First-principles data

Crystal, System, Method, Remark, Result
otherwise unpassivated Si(001)-(2×1), "reaction AlCl2* → AlCl* + Cl* (decomposition of an adsorbed fragment; the group's Cl moves to a surface Si atom that is two bonds from its site, and its Al atom bonds to a surface Si atom that is three or more bonds from its site) at the two atoms of one dimer (Si-AlCl2 and Si-Cl), 2.36 nm² surface cell", r2SCAN+rVV10, this method missed its lab check on barriers; the saddle may be that of another motion; the surface rearranged as it relaxed, activation barrier (from an intermediate) 0.35 eV; reverse barrier (from an intermediate) 0.35 eV; overall barrier (largest rise from any state to a later one) 0.35 eV
amorphous SiO2 with an OH coverage of 4.1 nm⁻², "etch step (*O)2SiF2 + HF(g) + HF(g) → (*O)SiF3 + *OH + HF(g) (HF breaking the Si-O back bond, with a second HF as the proton's relay; once the site has reacted with 1 HF), site with one Si atom initially bonded to two F (1.57, 1.58 Å) and two O (1.59, 1.61 Å), 1.45 nm² surface cell", RPBE//r2SCAN+rVV10, "r2SCAN+rVV10 missed its lab check on barriers; one patch of a glass that a learned potential made; one site of one small amorphous model; the surface is metastable, as it has a lower form", activation barrier (from the adsorbed state) 1.48 eV; transition-state energy (relative to the separated reactants) 0.80 eV; reverse barrier (from the adsorbed products) 1.52 eV
bare TiN(100) surface, "reaction [C5H4N]* + Ru(dmbd)(CO)3 → [C5H4N]Ru(dmbd)(CO)2* + CO (Ru(dmbd)(CO)3 = tricarbonyl(2,3-dimethylbutadiene)ruthenium) at a full inhibitor layer of pyridine (bound by pyridine → C5H4N* + ½ H2; 4.5 per nm²), less one molecule per cell,, 1.78 nm² supercell", r2SCAN+rVV10, "not checked against measurements; from a constrained structure, not a true saddle; its electronic state is in doubt", activation barrier (from the adsorbed state) 4.07 eV
otherwise H-passivated Si(001)-2×1 surface, "reaction H* + Cl* → HCl(g) (recombinative desorption) at neighbouring atoms of two dimers in one row (Si-H and Ge-Cl), 2.36 nm² surface cell", HSE06-D3(BJ)//r2SCAN+rVV10, r2SCAN+rVV10 missed its lab check on barriers; a lower path may exist; the saddle may be that of another motion, "activation barrier 2.63 eV; reverse barrier (from the adsorbed products) 0.01 eV; overall barrier (largest rise from any state to a later one, desorption included) 2.70 eV"
amorphous HfO2 with 6.7 OH/nm², "reaction O-H* + AlMe2(OiPr) → O-AlMe(OiPr)* + CH4 (first ligand exchange), 1.19 nm² surface cell", rev-vdW-DF2//r2SCAN+rVV10, r2SCAN+rVV10 missed its lab check on barriers; one patch of a glass that a learned potential made, activation barrier (from the adsorbed state) 0.75 eV; transition-state energy (relative to the separated reactants) -1.44 eV; reverse barrier (from the adsorbed products) 1.66 eV
OH-covered wurtzite CoO(0001) (5.7 bridging OH/nm²) as a model for the native oxide on Co, "reaction Ru(dmbd)(CO)3 → C9H9O3Ru* + H* (by C-H scission; Ru(dmbd)(CO)3 = tricarbonyl(2,3-dimethylbutadiene)ruthenium), 1.40 nm² supercell", HSE06-D3(BJ)//r2SCAN+rVV10, r2SCAN+rVV10 missed its lab check on barriers; a lower path may exist, activation barrier (from the adsorbed state) 1.09 eV; transition-state energy (relative to the separated reactants) 0.30 eV
hydroxylated α-Al2O3(0001) with 15.3 bridging OH/nm², "reaction O-H* + Mo(NtBu)2(NMe2)2 → O-Mo(NtBu)2(NMe2)* + HNMe2 (first ligand exchange), 1.37 nm² surface cell", RPBE//r2SCAN+rVV10, r2SCAN+rVV10 missed its lab check on barriers, activation barrier (from the adsorbed state) 1.78 eV; transition-state energy (relative to the separated reactants) 2.41 eV
amorphous SiN:H network in which H makes up 20% of the atoms (Si44N62H26 cell), "reaction Si-H + HBr → Si-Br + H2 of one molecule with one Si-H bond, at the bond site of the lowest-energy saddle point identified", PBE0-D3(BJ) on r2SCAN+rVV10 geometries, "barely checked against measurements; the glass is a bond-switching model; probably about 0.2 eV too low, to judge by coupled cluster on molecules; the molecule may have easier ways to react", activation barrier (from the molecule's lowest state beside the bond) 1.51 eV
bare (10-10) surface of wurtzite ZnO, "reaction MoO2Cl2 → MoO2Cl* + Cl* (dissociative adsorption), 1.34 nm² surface cell", r2SCAN+rVV10, this method missed its lab check on barriers; a lower path may exist, activation barrier (from the adsorbed state) 0.22 eV; transition-state energy (relative to the separated reactants) -2.18 eV; reverse barrier 0.94 eV
clean adatom-covered Ge(111)-(2×2) surface, "reaction Ge2H6(g) → GeH3* + GeH3* (dissociative adsorption; GeH3 goes to the Ge adatom and GeH3 to the Ge rest atom) at an adatom and the nearest rest atom (bare Ge and bare Ge), 1.66 nm² surface cell", rev-vdW-DF2//r2SCAN+rVV10, r2SCAN+rVV10 missed its lab check on barriers, activation barrier (from the adsorbed state) 0.86 eV; transition-state energy (relative to the separated reactants) 0.50 eV; reverse barrier 1.52 eV; overall barrier (largest rise from any state to a later one) 0.86 eV
amorphous Ta2O5 with 4.7 OH/nm², "reaction BuPO3H2 → O2P(OH)Bu* + H* (by O-H scission; BuPO3H2 = butylphosphonic acid), 1.27 nm² supercell", rev-vdW-DF2//r2SCAN+rVV10, r2SCAN+rVV10 missed its lab check on barriers; one patch of a glass that a learned potential made; the slab has a lower form, activation barrier (from the adsorbed state) 0.25 eV; transition-state energy (relative to the separated reactants) -1.78 eV
otherwise clean GaAs(001)-c(4×4)α, "reaction H2(g) + CH3* → H* + CH4(g) (exchange with a surface group; the molecule's H atom bonds to the surface group's C atom, and the rest of the molecule stays on the surface) at a surface Ga atom, a neighbouring As bears H, the dimer is the middle one of its block, 1.28 nm² cell", r2SCAN+rVV10, not checked against measurements, activation barrier (from the adsorbed state) 1.84 eV; transition-state energy (relative to the separated reactants) 1.80 eV; reverse barrier (from the adsorbed products) 2.27 eV